- GaP(001)-2×2:H, neutral S atom on P's site, a single H on every dimer, surface cell of 1.18 nm²: HSE06-D3(BJ)//r²SCAN+rVV10 (remark: r2SCAN+rVV10 missed its lab check; its electronic state is in doubt) subsurface segregation energy from the ninth to the seventh atomic plane (negative if favourable) -0.01 eV